{"compound": "GaAs(110), with one OH on each top Ga and one H on each top As", "system": "etch step *Ga + *OH + HI(g) → *Ga-I + H2O(g) (HI turning OH into H2O), A = 1.35 nm² per surface cell", "method": "RPBE//r2SCAN+rVV10", "remark": "not checked against measurements; the surface is metastable, as it has a lower form", "ΔE_r from isolated reactants to desorbed products [eV]": -0.78, "energy of the adsorbed products relative to the separated reactants, before desorption [eV]": -0.95, "reaction energy of the product desorption step [eV]": 0.16}
{"compound": "Ru(0001) with a (2×2) overlayer of 0.25 ML O in hcp hollow sites", "system": "reaction Ru(dmbd)(CO)3 → C9H9O3Ru* + H* (by C-H scission, on the surface's metal atoms; Ru(dmbd)(CO)3 = tricarbonyl(2,3-dimethylbutadiene)ruthenium), slab cell with a surface area of 1.01 nm²", "method": "RPBE//r2SCAN+rVV10", "remark": "not checked against measurements", "ΔE_rxn (separated reactants → adsorbed products) [eV]": 1.34}
{"compound": "the reaction CH3N* → CH2N* + H* on Mo/N-terminated β-Mo2N(001)", "method": "r2SCAN+rVV10//rev-vdW-DF2", "remark": "not checked against measurements", "energy of reaction with all species adsorbed separately [eV]": -0.25}
{"compound": "bare Si(100) slab with buckled Si–Si dimers in p(2×2) periodicity", "system": "reaction PH2(tBu) → PH(tBu)* + H* (PH2(tBu) = (tert-butyl)phosphine), slab cell with a surface area of 1.18 nm²", "method": "r2SCAN+rVV10", "remark": "not checked against measurements", "reaction energy to the adsorbed products relative to the separated reactants (annealed surface) [eV]": -2.37}
{"compound": "clean Mo(110) surface", "system": "reaction MoO2Cl2 → MoO2Cl2* (between the inhibitors) at a full inhibitor layer of trimethoxy(propyl)silane (bound by Si(nPr)(OMe)3 → SiC5H13O2* + CH2O* + ½ H2; 2.0 per nm²), slab cell with a surface area of 1.54 nm²", "method": "optB88-vdW//r2SCAN+rVV10", "remark": "not checked against measurements", "ΔE_rxn (separated reactants → adsorbed products) [eV]": -3.64}
{"compound": "Si0.5Ge0.5(100)-2×1 with one H saturating the dangling bond of each dimer atom", "system": "etch step (*Si)SiF3 + HF(g) + H2O(g) → *SiH + H2O(g) + SiF4(g) (HF breaking the last Si-Si back bond, with H2O as the proton's relay; once the site has reacted with 2 HF), Si site with initial bond lengths Si–F 1.58, 1.59, 1.59 Å and Si–Si 2.33 Å, 2.33 Å bond cleaved, 1.22 nm² cell", "method": "rev-vdW-DF2//r2SCAN+rVV10", "remark": "not checked against measurements; may include the relief of strain in an etched pit; one random arrangement of the alloy", "relative energy of the separated products (separated reactants = 0) [eV]": -1.23, "reaction energy ΔE_r (free reactants to adsorbed products, desorption excluded) [eV]": -1.79, "E_des (both gaseous products together) [eV]": 0.56}
{"compound": "bare W(110)", "system": "reaction MoCl5 → MoCl4* + Cl* at a full inhibitor layer of 1-hexene (bound by BuCHCH2 → C6H11* + ½ H2; 3.4 per nm²), 1.48 nm² cell", "method": "r2SCAN+rVV10", "remark": "not checked against measurements; other bonds change too; the inhibitors move aside, over an unknown barrier", "ΔE_rxn (separated reactants → adsorbed products) [eV]": -3.81}
{"compound": "cyclo[CH(SiI)CHCHCHCH]_ads → Cp_ads + SiI_ads on IrSi(011) (Si termination, b < a < c)", "method": "r2SCAN+rVV10//rev-vdW-DF2", "remark": "not checked against measurements; an adsorbate has partly split", "energy of reaction with all species adsorbed separately [eV]": 0.63}
{"compound": "the reaction cyclo[C(CC)CCHCHCH]* → CCHCHCHCCC* on Al/Co-terminated CoAl(110)", "method": "RPBE//rev-vdW-DF2", "remark": "not checked against measurements", "energy of reaction with all species adsorbed separately [eV]": 0.20}
{"compound": "the reaction PF* → F* + P* on Ru/Si-terminated CsCl-type RuSi(110)", "method": "r2SCAN+rVV10//rev-vdW-DF2", "remark": "not checked against measurements", "energy of reaction with all species adsorbed separately [eV]": -0.42}
{"compound": "the reaction Si2H6* → SiH3SiH2* + H* on Rh(111) precovered with 6.0 Cl per nm²", "system": "1.01 nm² cell", "method": "RPBE//rev-vdW-DF2", "remark": "not checked against measurements; it may split as it lands; a bond is so stretched that an adsorbate may be little more than its pieces; an adsorbed state may be short-lived", "energy of reaction with all species adsorbed separately [eV]": -1.96}
{"compound": "reaction of Cu(acac)2* with H* to form Cu(acac)* and Hacac* on the Cu(111) surface", "system": "Hacac: acetylacetone (enol), acac: acetylacetonate", "method": "optB88-vdW//rev-vdW-DF2", "remark": "this method puts whole depositions too far uphill", "energy of reaction with all species adsorbed separately [eV]": -0.08}
{"compound": "the reaction Al(Me-amd)(C2H5)* → Al(C2H5)* + Me-amd* on Al/Ir-terminated IrAl(110)", "system": "Me-amd: N,N'-dimethylacetamidinate", "method": "optB88-vdW//rev-vdW-DF2", "remark": "this method puts whole depositions too far uphill", "energy of reaction with all species adsorbed separately [eV]": 0.09}
{"compound": "the reaction H2O* → OH* + H* on Si-terminated tetragonal MoSi2(112) precovered with 14.5 O per nm²", "system": "1.24 nm² cell", "method": "r2SCAN+rVV10//rev-vdW-DF2", "remark": "not checked against measurements; the surface itself rearranges; the layer rearranges into a lower form than its reference; the layer has a lower arrangement that the search missed; may include a further rebuilding of the surface", "energy of reaction with all species adsorbed separately [eV]": -0.27}
{"compound": "amorphous Si3N4 with 4.3×10¹⁴ cm⁻² NH2 and 4.3×10¹⁴ cm⁻² NH", "system": "reaction N-H* + MoCl5 → N-MoCl4* + HCl at a full inhibitor layer of benzotriazole (bound by benzotriazole + NH2* → C6H4N3* + NH3; 3.4 per nm²), slab cell with a surface area of 1.16 nm²", "method": "rev-vdW-DF2//r2SCAN+rVV10", "remark": "not checked against measurements; its edge-sharing tetrahedra may be unusually reactive; one patch of a glass that a learned potential made; other bonds change too; the slab has a lower form", "overall energy change of reaction from isolated reactants to isolated products [eV]": 0.89}
{"compound": "surface-fluorinated monoclinic HfO2(-111) (F coverage: 18.3 atoms/nm²)", "system": "ligand transfer F* + SiCl3(CH3) → Cl* + SiFCl2(CH3), which hands Cl to a top Hf atom (originally bonded to 5 F and 3 O), A = 1.31 nm² per surface cell", "method": "RPBE//r2SCAN+rVV10", "remark": "not checked against measurements; the product has a lower form; the starting site has a lower form; the surface is metastable, as it has a lower form", "ΔE_r from isolated reactants to desorbed products [eV]": 1.17, "reaction energy of the product desorption step [eV]": -0.09}